Computed values

At the PBEsol level, hexagonal MgSiB4 [P6/mmm] shows an electronic DOS in a window of about ±0.4 eV centered on the Fermi energy of 0.158 states/eV per atom.
At the PBEsol+D3(BJ) level, triclinic Cd3GeO4 [P1] shows a heat of formation of -1.15 eV per atom.
According to PBE0, Li3NbS2Se2 [Cc] (Cc order with 53% unlike pairs) (remark: doubtful: a label or description may not fit the structure that was computed) has a computed E_g of 4.13 eV.
According to LDA, LiPd2 [Fd-3m] has a heat of formation of -0.19 eV per atom.
According to HSE06, cubic SnHg3S4 [P-43m] has a computed min. direct gap of 1.633 eV and a direction-averaged hole mass m_h (harmonic mean) of 0.916 m_0.
At the PBEsol+SOC level, Ta2Co3Si [P63/mmc] shows an electronic DOS in a window of about ±0.4 eV centered on the Fermi energy of 1.019 states/eV per atom.
At the M06-SX level, triclinic CuHg2GaSe3S [P1] shows a computed E_g of 0.81 eV.
According to r²SCAN+D3(BJ), tetragonal LiAgIn2Se4 [I-4] has a direction-averaged hole mass m_h (harmonic mean) of 0.485 m_0.
At the GFN1-xTB (tight binding) level, tetragonal titanium dioxide [I41/amd] shows a relative energy E_rel (reference: P63/mmc structure) of -1.56 meV/atom.
According to PET-OMat-S+D3(BJ) (machine-learned potential), orthorhombic TlKS [Pnma] has a bulk modulus B_0 of 14 GPa.
According to B3LYP, KAsS3 [Immm] has a computed E_g of 2.56 eV.
According to HSE06, orthorhombic hafnium silicate [Cmmm] has an average electron effective mass of 0.54 m_0.
According to PBEsol, H4MnNBr3 [P63] (on the lattice of H4FeNBr3) has a computed E_g of 0.60 eV.
According to LDA, orthorhombic Pb2SnS3 [Pmmn] (+1% biaxial (001) strain at constant perpendicular cell length) has a strain energy of 2.673 meV/atom and a direction-averaged in-plane stress σ_ip (positive for tension) of 1.663 GPa.
At the r2SCAN level, KAgO2 [Pmmm] shows a computed E_g of 0.95 eV.
According to MACE-MPA-0 (machine-learned potential), tetragonal BaLuCuFeO5 [P4mm] (uniaxial strain ε = +1.5% along [110]) (remark: not the ground state) has a strain energy of 2.388 meV/atom and a uniaxial normal stress (compression negative) of 3.810 GPa.
At the HSE06 level, monoclinic Ir3PtAl4 [P2/m] (remark: doubtful: it includes the strain energy of another functional's geometry) shows a heat of formation of -1.02 eV per atom.
According to vdW-DF-cx, HfAu4Hg [C2/m] (remark: doubtful: it includes the strain energy of another functional's geometry) has a heat of formation of -0.30 eV per atom.
At the PBEsol level, rhombohedral Cs3TaSeTe3 [R3m] shows a computed E_g of 1.64 eV.
According to WC, tetragonal Zn2BiI [P4/mmm] has an elastic tensor component C44 of 24.24 GPa.
At the PBEsol level, orthorhombic Co3Al5 [Cmmm] shows a volume per atom of 12.2 Å³ per atom.
According to HSE06, tetragonal MgCu2TiSe4 [I-4] has a computed min. direct gap of 2.284 eV.
According to HSEsol, NiAs-type niobium monosulfide (NiAs-type before relaxation) has an electronic DOS in a window of about ±0.2 eV centered on the Fermi energy of 0.516 states/eV per atom and a ⟨v_F⟩ of 7.201 10⁵ m/s.
At the DD-RSH-CAM level, trigonal BaPtTeO6 [P312] shows a computed E_g of 5.42 eV.
According to HSE06, rhombohedral CaBi2TiO6 [R3] has a computed E_g of 4.08 eV.
At the HSE06 level, Hf2TaNbCr8 [P-4m2] shows a heat of formation of 0.64 eV per atom.
At the PBEsol level, orthorhombic aluminum monosulfide [Pnnm] shows a transverse wave speed c_T in a polycrystalline solid of 2.700 km s⁻¹ and a θ_D from the mean sound velocity of 316.8 K.
At the PBEsol level, tetragonal Ca2TiO4 [P4122] shows a computed min. direct gap of 3.224 eV.
At the BEEF-vdW level, cubic KBa2O6I [Fm-3m] shows an average electron effective mass of 0.57 m_0.
According to rSCAN, TaNb3N4 [P21/m] has an electronic DOS in a window of about ±0.4 eV centered on the Fermi energy of 0.315 states/eV per atom.
At the rev-vdW-DF2 level, monoclinic SnPt3S3Se5 [Pm] (under biaxial strain of +1% in the (001) plane) shows a volume per atom of 21.2 Å³ per atom.
At the PBEsol level, tetragonal Co2PtPd [P4/mmm] (remark: without LO-TO splitting) shows a highest optical phonon frequency at Γ of 262 cm^-1.